Simulation summary

PBE predicts that ScInO3 (space group R3c) has a bulk modulus of 159 GPa.

PET-MAD-S 1.6 (machine-learned potential) predicts that wurtzite SiGe (space group P63mc) has a bulk modulus of 80 GPa.

SevenNet-0 (machine-learned potential) predicts that GaAlPBi (space group Pmm2, orthorhombic) (remark: doubtful: it relaxed to a cell whose proportions differ from the given one's by over 8%) has a bulk modulus of 46 GPa.

PET-MAD-S 1.6 (machine-learned potential) gives SnGeC4 (space group P3m1, trigonal) (remark: doubtful: the cell is unstable against strain in DFT) a bulk modulus of 173 GPa.